Q: What does HSE06 on r2SCAN geometries give for an O atom (bonded to 1 Ga and 3 Zn; 3.15 Å from the defect) at interstitial H (charge -1; as H on metal; nearest metals Zn at 1.6 Å, Zn at 2.0 Å, Zn at 2.4 Å, Ga at 2.5 Å and Ga at 2.9 Å) in a-GaZnO (Ga:Zn = 1:2) (remark: such values missed their lab check; a learned potential made the glass; usually not the lowest form at this charge; includes a lasting rearrangement of the glass)?
A: The nuclear quadrupole coupling constant C_Q of ¹⁷O is 2.60 MHz.

Q: What does G0W0@ωB97X-D3(BJ)//ωB97X-D3(BJ) give for gaseous RhCp(thf) (name: (cyclopentadienyl)(tetrahydrofuran)rhodium) (remark: not checked against measurements)?
A: The BE of occupied level 7 (levels counted from the highest, degeneracies grouped) is 8.5 eV, the BE of occupied level 8 (levels counted from the highest, degeneracies grouped) is 9.5 eV, the BE of occupied level 9 (levels counted from the highest, degeneracies grouped) is 9.7 eV, the BE of occupied level 10 (levels counted from the highest, degeneracies grouped) is 11.2 eV, the BE of occupied level 11 (levels counted from the highest, degeneracies grouped) is 12.4 eV and the BE of occupied level 12 (levels counted from the highest, degeneracies grouped) is 12.5 eV.

Task: estimate the r2SCAN+rVV10 on rescaled rev-vdW-DF2 geometries result for the Zr_Ta defect 1.2 Å beneath the Si-terminated (10-12) surface of TaSi₂ (remark: the same calculation in rev-vdW-DF2 missed its lab check on pure metals).
Answer: energy to replace one tantalum atom with zirconium using the elemental solids as reservoirs -0.56 eV and E_seg (vs. equivalent site 4.2 Å deep, negative when this site is preferred) -0.57 eV

Task: estimate the HSE06 on r2SCAN geometries result for an O atom (bonded to 1 In and 3 Zn; 3.91 Å from the defect) at an O vacancy holding two H (charge +2; as one H on metal and a hydroxyl; the missing O was bonded to 4 Zn; nearest metals Zn at 1.9 Å, Zn at 1.9 Å, Zn at 2.1 Å, Zn at 3.2 Å and Zn at 3.4 Å) in a-InZnO (In:Zn = 1:3) (remark: such values missed their lab check; a learned potential made the glass).
Answer: nuclear quadrupole coupling constant C_Q of ¹⁷O 2.86 MHz

Task: estimate the DD-PBE0 on HSE06 geometries result for Ga on Ge's site next to S on Ge's site in diamond-cubic Ge (Fd-3m) (at the measured lattice, charge 0, spin 1/2, about C3v symmetry, nucleus: Ge with 4 Ge at 2.45 to 2.46 Å, 9.78 Å from the atom with the most spin, mean of 3 alike) (remark: the cell is far too small for this state; sensitive to the k-mesh; rough, as it's sensitive to the k-mesh; the isotropic part lacks core polarization).
Answer: ⁷³Ge Fermi contact hyperfine interaction -8.19 MHz and uniaxial part (A∥ − A_iso)/2 of the Ge-73 hyperfine tensor -0.12 MHz

Q: What does DFT (r2SCAN) give for O-site-doped InGaZnO₄ (R3m, S/(S + O) = 1.56 at.%, N_S = 7.7×10²⁰ cm⁻³) (Ga, Zn in separate layers, ordered array of neutral dopants, site adjacent to 1 Ga and 3 Zn atoms, undoped-host r2SCAN cell, site point group 3m, SOC off) (remark: not checked against measurements)?
A: The theoretical bandgap of the undoped material is 1.746 eV.

Q: What does optB86b-vdW on r2SCAN geometries give for vacancy-assisted Re migration in orthorhombic TiSi₂ (Cmcm) (substituting for Ti, with an Ti vacancy partner, cell setting a < c < b) (remark: the same calculation in r2SCAN missed its lab check; an upper bound)?
A: The Q at fixed vacancy concentration is 4.34 eV.

Task: estimate the DFT (r2SCAN) result for As_Si substitutional defect at a 90° Shockley partial with C core in cubic SiC (F-43m) (Burgers vector 1/6⟨112⟩, line along ⟨110⟩, glide plane (111), core structure: glide set, with the double-period reconstruction, one defect per 12.3 Å of line).
Answer: dNN(As), bulk, q = +1 1.93 Å and Lowdin charge of As, bulk defect in charge state +1 1.17 e